With ωB97X-D3(BJ), we obtain for the precursor complex in the gas-phase ligand metathesis of YCl3 with Zn(C2H5)2 giving Y(C2H5)Cl2 and Zn(C2H5)Cl (S = 0) a Zn-Cl bond distance (bond that forms during the reaction) of 2.68 angstrom and a zinc-chlorine bond order from Mayer analysis for the bond that the reaction forms of 0.23.